PBEsol ΔSCF on r2SCAN+rVV10 geometries predicts that a surface Mo atom (bonded to 2 O and 10 Mo, and to C of the adsorbate; 1.2 Å below the adsorbate-free surface's top heavy atom; one of 2 alike) beside reacted Mo(CO)6 (split into C5MoO5 (on Mo and O) and CO (on Mo)) on Mo(110)-(2×1)-O (θ = 1/2, 3-fold hollow sites) (surface concentration Γ = 0.89 nm⁻²) (remark: its lab check passed, but had no case like this; other products may be lower) has a Mo 3d5/2 core-level binding energy relative to E_F (calibrated against one experimental peak) of 228.14 eV and a XPS chemical shift of Mo 3d5/2 from the substrate component of 0.25 eV.